Simulation summary

| compound | case | functional | remark | result |
|---|---|---|---|---|
| interstitial B in the Si4O5N2/Si(001) interface region | 0.5 Å into the amorphous Si4O5N2 from interface 2, bonded to 1 O + 2 Si at charge +1, bonded to 1 N + 1 O + 1 Si at charge -1 | TASK | one site in one model; a metastable level in HSE06; includes a wider rearrangement of the stack; the same calculation in HSE06 missed its lab check | thermodynamic transition level ε(0/-1) relative to the Si valence band maximum 0.74 eV |
| a Si vacancy near the interface of SiO2 on Si(111) | 1.5 Å into the Si from interface 2, at a site bonded to 4 Si | HSE06 | one site in one model; includes a wider rearrangement of the stack; the carrier is trapped on other atoms nearby; this method missed its lab check | thermodynamic transition level ε(0/-1) relative to the Si valence band maximum 1.06 eV; trap depth below the Si conduction band, 0/-1 transition 0.06 eV; E(0/-1) − E_V, with E_V of amorphous SiO2 4.71 eV; (0/-1) charge transition level below the CBM of amorphous SiO2 2.76 eV |
| interstitial H in the Si3N4/Si(111) interface region | distance to interface 2 = 0.8 Å, in a-Si3N4, CN(N) = 1 at q = +1, CN(Si) = 1 at q = -1 | HISS | one site in one model; the H stays a proton, with its electrons on the stack's own atoms; the same calculation in HSE06 missed its lab check | thermodynamic transition level ε(+1/0) relative to the Si valence band maximum 0.62 eV; thermodynamic transition level ε(0/-1) relative to the Si valence band maximum 1.19 eV |
| near-interfacial nitrogen vacancy in the Si2N2O/Si(001) system | 3.3 Å from interface 1 in a-Si2N2O, coordinated by 3 Si | HISS | one site in one model; the same calculation in HSE06 missed its lab check | thermodynamic transition level ε(+1/0) relative to the Si valence band maximum 0.75 eV; thermodynamic transition level ε(0/-1) relative to the Si valence band maximum 1.37 eV |